First-principles data

Crystal	Symmetry	System	Theory	Remark	Result
MnFe₃	Cmmm, No. 65	(010) facet, thickness t = 3.9 Å	GGA-PBEsol	doubtful	near-Fermi-level density of states (DOS, window half-width ≈ 0.2 eV) 0.995 states/eV per atom; degree of spin polarisation around EF -10.13 %; maximum site-projected spin moment 2.509 μ_B
HfPtSi2	Pmn21	(010) surface, 11.4 Å film	r²SCAN	-	near-Fermi-level density of states (DOS, window half-width ≈ 0.2 eV) 0.318 states/eV per atom
Ir2Ni	-	(0001) film, about 13 Å thick ({111} on the underlying cubic axes), with Ru for the outermost Ir	RPBE	doubtful	near-Fermi-level density of states (DOS, window half-width ≈ 0.2 eV) 1.584 states/eV per atom; maximum site-projected spin moment 0.000 μ_B
TiNb₂CN₂	P-3m1, No. 164	(10-10) facet, thickness t = 10.7 Å	GGA-PBE	-	near-Fermi-level density of states (DOS, window half-width ≈ 0.2 eV) 0.419 states/eV per atom
MoReS₄	C2/m, No. 12	freestanding sheet, layer count 2	PBE+D3(BJ)	-	near-Fermi-level density of states (DOS, window half-width ≈ 0.2 eV) 0.456 states/eV per atom
B2 ScAl	Pm-3m	-	GGA-PBEsol	-	near-Fermi-level density of states (DOS, window half-width ≈ 0.2 eV) 0.399 states/eV per atom; mean magnitude of the group velocity on the Fermi surface 4.543 10⁵ m/s
CaAgCoAs₂	I-4m2, No. 119	(100) facet, thickness t = 6.2 Å	GGA-PBEsol	-	near-Fermi-level density of states (DOS, window half-width ≈ 0.2 eV) 0.602 states/eV per atom
Ti₃HfCN₃	R3m, No. 160	(11-20) facet, thickness t = 6.2 Å	r²SCAN	-	near-Fermi-level density of states (DOS, window half-width ≈ 0.2 eV) 0.510 states/eV per atom
MnFe₂Co	Cmmm, No. 65	-	GGA-PBEsol	-	near-Fermi-level density of states (DOS, window half-width ≈ 0.2 eV) 1.333 states/eV per atom; mean magnitude of the group velocity on the Fermi surface 2.444 10⁵ m/s; degree of spin polarisation around EF 3.42 %; maximum site-projected spin moment 2.282 μ_B
Ag₂InN₂I	I-4m2, No. 119	(100) facet, thickness t = 4.3 Å	GGA-PBEsol	-	near-Fermi-level density of states (DOS, window half-width ≈ 0.2 eV) 0.743 states/eV per atom
Mo₃MnAl₂	P4mm, No. 99	(110) facet, thickness t = 8.7 Å	GGA-PBE	doubtful	near-Fermi-level density of states (DOS, window half-width ≈ 0.2 eV) 0.703 states/eV per atom
bcc Fe	-	(111) facet, thickness t = 5.6 Å	GGA-PBEsol	-	near-Fermi-level density of states (DOS, window half-width ≈ 0.2 eV) 1.533 states/eV per atom; degree of spin polarisation around EF 3.24 %; maximum site-projected spin moment 2.708 μ_B
CoNiAl₂	P4/mmm, No. 123	(110) facet, thickness t = 6.1 Å	GGA-PBE	-	near-Fermi-level density of states (DOS, window half-width ≈ 0.2 eV) 0.565 states/eV per atom; degree of spin polarisation around EF 4.57 %; maximum site-projected spin moment 0.311 μ_B
ZrN	-	(10-10) film, about 8 Å thick	rev-vdW-DF2	-	near-Fermi-level density of states (DOS, window half-width ≈ 0.2 eV) 0.389 states/eV per atom
Eu₂STe	P4/mmm, No. 123	-	DFT-LDA	-	near-Fermi-level density of states (DOS, window half-width ≈ 0.2 eV) 0.714 states/eV per atom; mean magnitude of the group velocity on the Fermi surface 1.324 10⁵ m/s; degree of spin polarisation around EF 81.40 %; maximum site-projected spin moment 6.790 μ_B
SiTiN2	R-3m	(11-20) surface, 4.2 Å film	GGA-PBEsol	-	near-Fermi-level density of states (DOS, window half-width ≈ 0.2 eV) 0.522 states/eV per atom
ZrRuP	Pnma	(010) surface, 5.8 Å film	vdW-DF-C09	-	near-Fermi-level density of states (DOS, window half-width ≈ 0.2 eV) 0.663 states/eV per atom
Zr₃C₂N	P-31m, No. 162	(10-10) facet, thickness t = 14.6 Å	GGA-PBEsol	-	near-Fermi-level density of states (DOS, window half-width ≈ 0.2 eV) 0.413 states/eV per atom
TaAl	R-3m, No. 166	-	GGA-PBE	-	near-Fermi-level density of states (DOS, window half-width ≈ 0.2 eV) 0.630 states/eV per atom; mean magnitude of the group velocity on the Fermi surface 4.737 10⁵ m/s
ReRu	R-3m, No. 166	-	LDA (VWN)	-	near-Fermi-level density of states (DOS, window half-width ≈ 0.2 eV) 0.989 states/eV per atom; mean magnitude of the group velocity on the Fermi surface 5.658 10⁵ m/s
Zr₄C₃N	R-3m, No. 166	(11-20) facet, thickness t = 6.6 Å	GGA-PBE	-	near-Fermi-level density of states (DOS, window half-width ≈ 0.2 eV) 0.365 states/eV per atom
AgInSn	P3m1	(11-20) surface, 5.1 Å film	GGA-PBE	-	near-Fermi-level density of states (DOS, window half-width ≈ 0.2 eV) 0.522 states/eV per atom
Fe₄Co	C2/m, No. 12	(100) facet, thickness t = 3.5 Å	DFT-LDA	doubtful	near-Fermi-level density of states (DOS, window half-width ≈ 0.2 eV) 2.042 states/eV per atom
Fe₂As	P4/nmm, No. 129	(100) facet, thickness t = 3.6 Å	GGA-PBEsol	-	near-Fermi-level density of states (DOS, window half-width ≈ 0.2 eV) 0.822 states/eV per atom; degree of spin polarisation around EF -47.35 %; maximum site-projected spin moment 2.285 μ_B
RuCuAl₄	I422, No. 97	(100) facet, thickness t = 6.0 Å	DFT-LDA	-	near-Fermi-level density of states (DOS, window half-width ≈ 0.2 eV) 0.681 states/eV per atom
NaO₂	Pnnm, No. 58	(010) facet, thickness t = 5.6 Å	GGA-PBEsol	-	near-Fermi-level density of states (DOS, window half-width ≈ 0.2 eV) 1.179 states/eV per atom
alpha-Sr₂CrO₄	-	(001) facet, thickness t = 19.1 Å	GGA-PBEsol	-	near-Fermi-level density of states (DOS, window half-width ≈ 0.2 eV) 0.411 states/eV per atom; degree of spin polarisation around EF 95.60 %; maximum site-projected spin moment 1.767 μ_B
NbVN₂	P3m1, No. 156	(11-20) facet, thickness t = 7.7 Å	GGA-PBEsol	-	near-Fermi-level density of states (DOS, window half-width ≈ 0.2 eV) 0.600 states/eV per atom
L10 FePt	-	(110) facet, thickness t = 9.5 Å	GGA-PBE	-	near-Fermi-level density of states (DOS, window half-width ≈ 0.2 eV) 0.828 states/eV per atom; maximum site-projected spin moment 3.287 μ_B
AuAg₃	-	slab cut parallel to the (0001) plane, approximately 10 Å thick, with In on the outermost Ag sites	GGA-PBEsol	-	near-Fermi-level density of states (DOS, window half-width ≈ 0.2 eV) 0.311 states/eV per atom
Al2NP	R-3m	(11-20) surface, 7.8 Å film	DFT-LDA	-	near-Fermi-level density of states (DOS, window half-width ≈ 0.2 eV) 0.268 states/eV per atom
anti-CdI2-type Ta₂C	-	(11-20) facet, thickness t = 7.7 Å	GGA-PBEsol	-	near-Fermi-level density of states (DOS, window half-width ≈ 0.2 eV) 0.630 states/eV per atom